Simulation summary

orthorhombic Ti$_2$N$_2$O [Cmc2$_1$] by PET-OMAD-S (machine-learned potential) → bulk modulus K 101 GPa